compound; space group; case; theory; remark; elastic strain energy [meV atom⁻¹]; direction-averaged in-plane stress σip (positive for tension) [GPa]
Cd2Zn3Se4Te; Imm2; +3% biaxial strain in the (001) plane, other dimensions held; PBE; -; 14.03; 2.763
HgIn; #166; (0001) in-plane biaxial strain of -2.4%; r2SCAN; doubtful: the k-mesh, or the interpolation on it, may be too coarse; 4.273; -1.361